Q: What does LAK give for LaFeO3 (Imma, No. 74) (remark: doubtful: it includes the strain energy of another functional's geometry)?
A: The relative total energy (P4/mbm phase taken as zero) is -36.63 meV atom⁻¹.